First-principles data

When substitutional cadmium on the silicon site in beta-Si3N4 (charge state 0, S = 1, approximately Cs symmetry) is calculated with r2SCAN on HSE06 geometries, the integrated spin density summed over all Cd sites is 0.04 electrons, the integrated spin density summed over all N sites is 1.97 electrons and the integrated spin density summed over all Si sites is -0.01 electrons.
We ran DD-PBE0 on HSE06 geometries on substitutional cadmium on the gallium site in wurtzite GaN (P6_3mc) (q = 0, S = 1/2, approximate Cs symmetry) and found that its integrated spin density summed over all Cd sites is 0.04 electrons, its integrated spin density summed over all Ga sites is -0.02 electrons and its integrated spin density summed over all N sites is 0.98 electrons.
We ran PBEsol on HSE06 geometries on substitutional cadmium on the indium site in bixbyite In2O3 (Ia-3) (defect charge 0, S = 1/2, In position (6 × O, d_avg = 2.19 Å), ~C2 point symmetry) and found that its integrated spin density summed over all Cd sites is 0.10 electrons, its integrated spin density summed over all In sites is -0.01 electrons and its integrated spin density summed over all O sites is 0.91 electrons.
We ran PBEsol on HSE06 geometries on substitutional cadmium on the hafnium site in monoclinic HfO2 (spin-1/2 center with charge -1 and roughly C1 symmetry) (remark: this charge is never the stable one) and found that its integrated spin density summed over all Cd sites is 0.04 electrons, its integrated spin density summed over all Hf sites is -0.02 electrons and its integrated spin density summed over all O sites is 0.99 electrons.
When Cd on Si's site in zinc-blende SiGe (F-43m) (an ordered alloy, charge 0, spin 1, about C3v symmetry) is calculated with HSE (remark: the ground state is unsure; probably depends on the cell's size), the integrated spin density summed over all Cd sites is 0.20 electrons, the integrated spin density summed over all Ge sites is 1.24 electrons and the integrated spin density summed over all Si sites is 0.56 electrons.